monoclinic Li$_{4}$Cr$_{2}$Si$_{3}$O$_{10}$ (space group #15)
functional: r2SCAN+U
heat of formation: -2.62 eV per atom

triclinic Sr$_{2}$Cu$_{2}$VF$_{12}$ (space group #2)
functional: r2SCAN+U
heat of formation: -3.05 eV per atom

cubic Ti$_{2}$NbZn (space group #216)
functional: r²SCAN
heat of formation: 0.04 eV per atom

Ce2AlVO6 (space group P21/c)
functional: r2SCAN+U
heat of formation: -3.46 eV per atom